{"formula": "InGaZnO4", "sg": "P2/m, #10", "case": "(Hf(In) + O(i)) complex, Ga and Zn ordered in rows, charge -1, on the O site with 1 Zn at 1.98 Å and 3 In at 2.15 to 2.17 Å and the In site with 6 O at 2.15 to 2.21 Å, atom: Zn with 6 O at 2.02 to 2.45 Å, 1.9 Å from the defect", "xc": "HSE06 ΔSCF on r²SCAN geometries", "remark": "such values missed their lab check, which had only other elements", "Zn 2p core-level shift (CLS) referenced to the ideal bulk crystal [eV]": -0.63}